Relaxed structures from a DFT study of C2H5 adsorbed on Mo(110) precovered with 8.9 Cl per nm²

They can include metastable forms and reference structures, such as a clean host or a free molecule. Learned potentials proposed many of the starting structures, and made any amorphous part.

A slab (C2Cl10H5Mo64), relaxed in rev-vdW-DF2 with the first 32 atoms held:
81
Lattice="10.9074 0 0 -3.6358 10.2836 0 0 0 25" pbc="T T F"
Mo 0 0 6
Mo 2.727 0 6
Mo 5.454 0 6
Mo 8.181 0 6
Mo -0.909 2.571 6
Mo 1.818 2.571 6
Mo 4.545 2.571 6
Mo 7.272 2.571 6
Mo -1.818 5.142 6
Mo 0.909 5.142 6
Mo 3.636 5.142 6
Mo 6.363 5.142 6
Mo -2.727 7.713 6
Mo 0 7.713 6
Mo 2.727 7.713 6
Mo 5.454 7.713 6
Mo 0.909 1.285 8.226
Mo 3.636 1.285 8.226
Mo 6.363 1.285 8.226
Mo 9.089 1.285 8.226
Mo 0 3.856 8.226
Mo 2.727 3.856 8.226
Mo 5.454 3.856 8.226
Mo 8.181 3.856 8.226
Mo -0.909 6.427 8.226
Mo 1.818 6.427 8.226
Mo 4.545 6.427 8.226
Mo 7.272 6.427 8.226
Mo -1.818 8.998 8.226
Mo 0.909 8.998 8.226
Mo 3.636 8.998 8.226
Mo 6.363 8.998 8.226
Mo 7.28 2.569 10.428
Mo 6.397 5.134 10.431
Mo 9.079 5.135 10.383
Mo -0.009 7.694 10.4
Mo 1.806 10.262 10.354
Mo -0.001 0.007 10.545
Mo 2.72 0.005 10.462
Mo 8.159 0.001 10.485
Mo 1.825 2.572 10.522
Mo 4.56 2.584 10.451
Mo 9.985 2.566 10.46
Mo 0.922 5.144 10.459
Mo 3.632 5.153 10.515
Mo 2.72 7.711 10.491
Mo 5.443 7.727 10.535
Mo 8.163 7.728 10.475
Mo -0.891 6.438 12.448
Mo 6.264 1.104 12.479
Mo 0.923 9.027 12.518
Mo 5.477 3.83 12.643
Mo -0.003 3.879 12.63
Mo 2.759 3.86 12.648
Mo 8.236 4.08 12.608
Mo 4.687 6.326 12.601
Mo 6.336 9.029 12.622
Mo 0.903 1.307 12.665
Mo 3.594 1.297 12.668
Mo 9.027 1.402 12.725
Mo 7.275 6.428 12.806
Mo 1.795 6.503 12.813
Mo -1.754 8.983 12.763
Mo 3.581 8.944 12.852
Cl 7.253 2.476 14.292
Cl 0.003 7.57 14.498
Cl 2.236 0.427 14.627
Cl -0.378 2.22 14.624
Cl 4.121 3.087 14.634
H 8.788 4.381 14.629
Cl 1.427 4.721 14.58
Cl 3.556 7.081 14.641
Cl 7.587 8.164 14.582
Cl 5.132 9.923 14.609
Cl 2.003 10.032 14.588
C 8.168 5.325 14.668
H -1.95 6.02 14.988
H 6.217 4.701 15.523
C 7.152 5.198 15.814
H 6.876 6.194 16.191
H 7.581 4.636 16.663

A slab (C2Cl10H5Mo64), relaxed in rev-vdW-DF2 with the first 32 atoms held:
81
Lattice="10.9074 0 0 -3.6358 10.2836 0 0 0 25" pbc="T T F"
Mo 0 0 6
Mo 2.727 0 6
Mo 5.454 0 6
Mo 8.181 0 6
Mo -0.909 2.571 6
Mo 1.818 2.571 6
Mo 4.545 2.571 6
Mo 7.272 2.571 6
Mo -1.818 5.142 6
Mo 0.909 5.142 6
Mo 3.636 5.142 6
Mo 6.363 5.142 6
Mo -2.727 7.713 6
Mo 0 7.713 6
Mo 2.727 7.713 6
Mo 5.454 7.713 6
Mo 0.909 1.285 8.226
Mo 3.636 1.285 8.226
Mo 6.363 1.285 8.226
Mo 9.089 1.285 8.226
Mo 0 3.856 8.226
Mo 2.727 3.856 8.226
Mo 5.454 3.856 8.226
Mo 8.181 3.856 8.226
Mo -0.909 6.427 8.226
Mo 1.818 6.427 8.226
Mo 4.545 6.427 8.226
Mo 7.272 6.427 8.226
Mo -1.818 8.998 8.226
Mo 0.909 8.998 8.226
Mo 3.636 8.998 8.226
Mo 6.363 8.998 8.226
Mo 8.168 0.003 10.387
Mo 1.811 2.576 10.445
Mo 9.993 2.57 10.392
Mo 0.908 5.147 10.394
Mo 3.641 5.147 10.425
Mo 2.72 7.724 10.386
Mo 5.461 7.708 10.412
Mo 7.268 10.277 10.425
Mo 5.452 0.001 10.514
Mo 4.557 2.563 10.536
Mo 7.269 2.575 10.513
Mo -1.815 5.14 10.494
Mo 6.392 5.124 10.509
Mo -2.7 7.691 10.509
Mo -0.005 7.713 10.513
Mo -0.896 10.274 10.536
Mo 9.085 1.294 12.511
Mo -0.033 3.874 12.502
Mo 1.812 6.434 12.511
Mo 4.56 6.405 12.543
Mo 6.388 8.993 12.542
Mo 3.6 1.311 12.639
Mo 3.69 8.957 12.557
Mo 0.892 1.252 12.673
Mo 2.75 3.884 12.675
Mo 5.428 3.894 12.657
Mo 7.299 6.408 12.68
Mo -1.862 9.009 12.658
Mo 6.426 1.228 12.814
Mo 8.207 3.827 12.801
Mo -0.871 6.41 12.797
Mo 0.983 8.957 12.816
H 6.444 7.017 14.418
Cl 7.986 0.131 14.528
Cl 9.793 2.722 14.54
Cl 0.7 5.283 14.535
Cl 2.535 7.853 14.533
Cl 4.801 0.461 14.627
Cl 2.252 2.263 14.575
Cl 4.155 4.971 14.603
C 8.297 5.699 14.622
Cl -3.301 9.85 14.604
Cl 6.582 3.012 14.66
Cl -0.646 8.213 14.66
H 8.252 4.675 15.011
H -1.657 6.083 15.007
C 7.152 6.512 15.188
H 6.452 5.899 15.771
H 7.5 7.372 15.774

A slab (C2Cl10H5Mo64), relaxed in rev-vdW-DF2 with the first 32 atoms held:
81
Lattice="10.9074 0 0 -3.6358 10.2836 0 0 0 25" pbc="T T F"
Mo 0 0 6
Mo 2.727 0 6
Mo 5.454 0 6
Mo 8.181 0 6
Mo -0.909 2.571 6
Mo 1.818 2.571 6
Mo 4.545 2.571 6
Mo 7.272 2.571 6
Mo -1.818 5.142 6
Mo 0.909 5.142 6
Mo 3.636 5.142 6
Mo 6.363 5.142 6
Mo -2.727 7.713 6
Mo 0 7.713 6
Mo 2.727 7.713 6
Mo 5.454 7.713 6
Mo 0.909 1.285 8.226
Mo 3.636 1.285 8.226
Mo 6.363 1.285 8.226
Mo 9.089 1.285 8.226
Mo 0 3.856 8.226
Mo 2.727 3.856 8.226
Mo 5.454 3.856 8.226
Mo 8.181 3.856 8.226
Mo -0.909 6.427 8.226
Mo 1.818 6.427 8.226
Mo 4.545 6.427 8.226
Mo 7.272 6.427 8.226
Mo -1.818 8.998 8.226
Mo 0.909 8.998 8.226
Mo 3.636 8.998 8.226
Mo 6.363 8.998 8.226
Mo 3.631 5.131 10.349
Mo 1.81 2.558 10.43
Mo 2.732 7.741 10.45
Mo 5.456 7.703 10.413
Mo 8.171 7.706 10.44
Mo -3.627 10.275 10.353
Mo 4.567 10.266 10.447
Mo 2.749 0.003 10.486
Mo 5.441 0.002 10.528
Mo 4.536 2.574 10.487
Mo 7.261 2.59 10.52
Mo 9.997 2.56 10.504
Mo 0.899 5.146 10.462
Mo 9.086 5.138 10.536
Mo 6.345 5.15 10.482
Mo -0.026 7.714 10.481
Mo 0.834 1.159 12.526
Mo 2.807 3.927 12.513
Mo 4.379 6.294 12.516
Mo 6.446 9.155 12.513
Mo 6.493 1.262 12.578
Mo 8.172 3.89 12.628
Mo 1.733 6.46 12.594
Mo -1.763 8.971 12.641
Mo -0.917 6.472 12.657
Mo 7.192 6.52 12.718
Mo 3.653 8.948 12.678
Mo 9.024 1.334 12.776
Mo 3.579 1.36 12.768
Mo 0.097 3.836 12.773
Mo 5.445 3.854 12.837
Mo 1.089 8.979 12.781
Cl 5.421 7.69 14.309
Cl 1.811 2.528 14.405
Cl 10.431 0.194 14.602
Cl 5.322 2.03 14.616
Cl 9.406 3.035 14.616
Cl 6.971 4.812 14.624
Cl 3.87 4.901 14.594
Cl 0.458 5.612 14.592
Cl -2.209 7.375 14.628
Cl -0.418 9.871 14.59
C 2.481 9.111 14.73
H 3.552 9.478 14.725
H 2.002 10.019 15.104
H 2.809 7.083 15.543
C 2.348 8.041 15.811
H 1.289 7.851 16.038
H 2.824 8.386 16.746

A slab (C2Cl10H5Mo64), relaxed in rev-vdW-DF2 with the first 32 atoms held:
81
Lattice="10.9074 0 0 -3.6358 10.2836 0 0 0 25" pbc="T T F"
Mo 0 0 6
Mo 2.727 0 6
Mo 5.454 0 6
Mo 8.181 0 6
Mo -0.909 2.571 6
Mo 1.818 2.571 6
Mo 4.545 2.571 6
Mo 7.272 2.571 6
Mo -1.818 5.142 6
Mo 0.909 5.142 6
Mo 3.636 5.142 6
Mo 6.363 5.142 6
Mo -2.727 7.713 6
Mo 0 7.713 6
Mo 2.727 7.713 6
Mo 5.454 7.713 6
Mo 0.909 1.285 8.226
Mo 3.636 1.285 8.226
Mo 6.363 1.285 8.226
Mo 9.089 1.285 8.226
Mo 0 3.856 8.226
Mo 2.727 3.856 8.226
Mo 5.454 3.856 8.226
Mo 8.181 3.856 8.226
Mo -0.909 6.427 8.226
Mo 1.818 6.427 8.226
Mo 4.545 6.427 8.226
Mo 7.272 6.427 8.226
Mo -1.818 8.998 8.226
Mo 0.909 8.998 8.226
Mo 3.636 8.998 8.226
Mo 6.363 8.998 8.226
Mo 4.527 2.553 10.348
Mo 7.254 2.577 10.444
Mo 6.367 5.142 10.431
Mo 9.07 5.146 10.447
Mo 0.002 7.718 10.443
Mo 5.483 7.706 10.438
Mo 8.167 7.716 10.377
Mo -0.924 10.275 10.406
Mo 1.806 10.274 10.449
Mo 10.885 0.027 10.493
Mo 1.814 2.579 10.511
Mo 3.645 5.14 10.493
Mo 2.725 7.716 10.514
Mo 4.557 10.282 10.513
Mo -0.907 2.584 10.552
Mo 0.937 5.127 10.552
Mo -1.821 9.022 12.447
Mo 3.647 1.365 12.539
Mo 5.338 3.667 12.481
Mo 6.342 1.221 12.624
Mo 9.031 1.342 12.63
Mo -0.928 6.464 12.612
Mo 1.815 6.458 12.641
Mo 7.326 6.683 12.604
Mo 3.771 8.905 12.608
Mo -0.039 3.899 12.671
Mo 8.09 3.968 12.706
Mo 4.566 6.406 12.665
Mo 0.976 1.284 12.825
Mo 6.343 9.018 12.824
Mo 0.887 9.09 12.752
Mo 2.689 3.88 12.922
Cl 6.282 5.117 14.266
Cl -1.004 10.257 14.48
Cl 10.219 0.466 14.601
Cl 7.703 2.239 14.575
Cl 4.267 2.72 14.606
Cl -1.369 4.834 14.61
H 7.89 6.989 14.621
Cl 0.448 7.362 14.564
Cl 2.567 9.729 14.589
Cl 1.143 3.023 14.7
Cl 3.141 5.764 14.655
C 7.265 7.928 14.674
H -2.855 8.631 14.982
H 5.326 7.31 15.56
C 6.275 7.786 15.841
H 6.023 8.776 16.247
H 6.717 7.201 16.666

A slab (C2Cl10H5Mo64), relaxed in rev-vdW-DF2 with the first 32 atoms held:
81
Lattice="10.9074 0 0 -3.6358 10.2836 0 0 0 25" pbc="T T F"
Mo 0 0 6
Mo 2.727 0 6
Mo 5.454 0 6
Mo 8.181 0 6
Mo -0.909 2.571 6
Mo 1.818 2.571 6
Mo 4.545 2.571 6
Mo 7.272 2.571 6
Mo -1.818 5.142 6
Mo 0.909 5.142 6
Mo 3.636 5.142 6
Mo 6.363 5.142 6
Mo -2.727 7.713 6
Mo 0 7.713 6
Mo 2.727 7.713 6
Mo 5.454 7.713 6
Mo 0.909 1.285 8.226
Mo 3.636 1.285 8.226
Mo 6.363 1.285 8.226
Mo 9.089 1.285 8.226
Mo 0 3.856 8.226
Mo 2.727 3.856 8.226
Mo 5.454 3.856 8.226
Mo 8.181 3.856 8.226
Mo -0.909 6.427 8.226
Mo 1.818 6.427 8.226
Mo 4.545 6.427 8.226
Mo 7.272 6.427 8.226
Mo -1.818 8.998 8.226
Mo 0.909 8.998 8.226
Mo 3.636 8.998 8.226
Mo 6.363 8.998 8.226
Mo 6.36 5.142 10.348
Mo 2.727 0.001 10.359
Mo 5.439 0.008 10.414
Mo 4.542 2.572 10.414
Mo -2.728 7.714 10.416
Mo -0.007 7.726 10.425
Mo 8.195 0 10.496
Mo -0.902 2.566 10.536
Mo 1.833 2.57 10.507
Mo 7.262 2.563 10.456
Mo 0.912 5.128 10.499
Mo 3.646 5.137 10.501
Mo -1.814 5.153 10.458
Mo 2.737 7.704 10.52
Mo 5.464 7.703 10.498
Mo -3.627 10.272 10.505
Mo 3.687 1.083 12.517
Mo 5.53 4.016 12.52
Mo 7.142 6.292 12.517
Mo -1.604 9.011 12.525
Mo 6.345 1.322 12.645
Mo -0.955 6.421 12.649
Mo 1.719 6.47 12.587
Mo 3.56 9.078 12.571
Mo 9.072 1.283 12.651
Mo 2.799 3.795 12.734
Mo 8.239 3.804 12.716
Mo -0.005 3.873 12.654
Mo 6.446 8.951 12.731
Mo 0.933 1.265 12.775
Mo 4.519 6.44 12.889
Mo 1.021 8.902 12.876
Cl 4.484 2.617 14.347
Cl 8.095 7.757 14.332
Cl 2.474 0.185 14.529
Cl 10.287 0.423 14.621
Cl 7.686 2.132 14.619
Cl 1.221 3.027 14.624
Cl -1.292 4.876 14.616
Cl 6.054 5.355 14.632
Cl 2.819 5.683 14.624
Cl 4.715 8.318 14.599
C 1.368 8.662 15.06
H 2.395 8.362 15.295
H 1.334 9.747 15.3
H 0.503 6.801 15.814
H -0.63 8.162 15.858
C 0.425 7.886 15.979
H 0.686 8.073 17.037

A slab (Cl10Mo64), relaxed in rev-vdW-DF2 with the first 32 atoms held:
74
Lattice="10.9074 0 0 -3.6358 10.2836 0 0 0 25" pbc="T T F"
Mo 0 0 6
Mo 2.727 0 6
Mo 5.454 0 6
Mo 8.181 0 6
Mo -0.909 2.571 6
Mo 1.818 2.571 6
Mo 4.545 2.571 6
Mo 7.272 2.571 6
Mo -1.818 5.142 6
Mo 0.909 5.142 6
Mo 3.636 5.142 6
Mo 6.363 5.142 6
Mo -2.727 7.713 6
Mo 0 7.713 6
Mo 2.727 7.713 6
Mo 5.454 7.713 6
Mo 0.909 1.285 8.226
Mo 3.636 1.285 8.226
Mo 6.363 1.285 8.226
Mo 9.089 1.285 8.226
Mo 0 3.856 8.226
Mo 2.727 3.856 8.226
Mo 5.454 3.856 8.226
Mo 8.181 3.856 8.226
Mo -0.909 6.427 8.226
Mo 1.818 6.427 8.226
Mo 4.545 6.427 8.226
Mo 7.272 6.427 8.226
Mo -1.818 8.998 8.226
Mo 0.909 8.998 8.226
Mo 3.636 8.998 8.226
Mo 6.363 8.998 8.226
Mo 5.449 0.013 10.424
Mo 8.174 0.004 10.43
Mo 7.271 2.588 10.422
Mo 9.996 2.572 10.4
Mo 0.904 5.147 10.429
Mo 6.376 5.133 10.414
Mo 9.074 5.137 10.422
Mo -0.015 7.713 10.424
Mo 2.714 7.721 10.431
Mo 4.537 2.57 10.491
Mo 3.637 5.135 10.497
Mo -2.73 7.72 10.49
Mo 5.458 7.716 10.499
Mo -0.907 10.282 10.527
Mo 1.839 2.556 10.553
Mo -3.614 10.268 10.553
Mo 6.367 1.25 12.503
Mo 8.206 3.838 12.536
Mo -0.878 6.436 12.505
Mo 9.034 1.357 12.639
Mo -0.085 3.883 12.64
Mo 2.714 3.892 12.633
Mo 4.623 6.37 12.588
Mo 1.864 6.484 12.644
Mo 0.893 9.002 12.595
Mo 6.323 8.998 12.632
Mo 0.866 1.315 12.652
Mo 5.455 3.914 12.703
Mo 7.22 6.405 12.703
Mo 3.59 8.933 12.653
Mo 3.69 1.27 12.87
Mo -1.793 8.948 12.872
Cl 1.319 4.832 14.517
Cl 4.975 10 14.518
Cl 5.308 0.255 14.576
Cl -0.549 2.317 14.584
Cl 4.031 3.175 14.624
Cl 7.168 4.572 14.614
Cl 3.467 7.192 14.603
Cl -0.291 7.767 14.576
Cl 7.434 7.993 14.624
Cl 2.051 0.478 14.663
